Calculated properties

HfNiCuSi2 (No. 119)
functional: r²SCAN
CIELAB lightness L*: 76
CIELAB a* (+ red, − green): 1
CIE b*: 3
CIELAB chroma C*: 3

La5Ir2AgIn2 (No. 127)
functional: r²SCAN
CIELAB lightness L*: 76
CIELAB a* (+ red, − green): 2
CIE b*: 3
CIELAB chroma C*: 3

Sr2PdGa3 (No. 25)
functional: r²SCAN
CIELAB lightness L*: 82
CIELAB a* (+ red, − green): -5
CIE b*: 13
CIELAB chroma C*: 14

TiBe2 (Fd-3m)
functional: r²SCAN
CIELAB lightness L*: 79
CIELAB a* (+ red, − green): 0.00
CIE b*: 5
CIELAB chroma C*: 5

VNi2Pd (No. 139)
functional: r²SCAN
CIELAB lightness L*: 87
CIELAB a* (+ red, − green): 0.00
CIE b*: -2
CIELAB chroma C*: 2

Fr2TlAgI6 (Fm-3m)
functional: r2SCAN+rVV10
CIELAB lightness L*: 40
CIELAB a* (+ red, − green): -3
CIE b*: -5
CIELAB chroma C*: 6

Gd6FeBi2 (P-62m)
functional: r2SCAN+rVV10
CIELAB lightness L*: 70
CIELAB a* (+ red, − green): 3
CIE b*: -1
CIELAB chroma C*: 3

Sc2Cu4Zn5 (No. 69)
functional: r²SCAN
CIELAB lightness L*: 82
CIELAB a* (+ red, − green): 0.00
CIE b*: 10
CIELAB chroma C*: 10

FeRhPt2 (No. 123)
functional: r²SCAN
CIELAB lightness L*: 87
CIELAB a* (+ red, − green): -1
CIE b*: -1
CIELAB chroma C*: 2

Y2MgC (No. 194)
functional: r²SCAN
CIELAB lightness L*: 73
CIELAB a* (+ red, − green): 2
CIE b*: 11
CIELAB chroma C*: 11

NbWMo2 (No. 123)
functional: r²SCAN
CIELAB lightness L*: 80
CIELAB a* (+ red, − green): 2
CIE b*: -1
CIELAB chroma C*: 2

Mg8PdPt2 (No. 71)
functional: r²SCAN
CIELAB lightness L*: 83
CIELAB a* (+ red, − green): 13
CIE b*: 5
CIELAB chroma C*: 14